Within r²SCAN, MgFeGe [P4/nmm] is found to have a heat of formation of -0.17 eV atom⁻¹.

Within r²SCAN, Cs$_{5}$Cd$_{2}$Tl$_{10}$ [C2/m] is found to have a heat of formation of -0.17 eV atom⁻¹.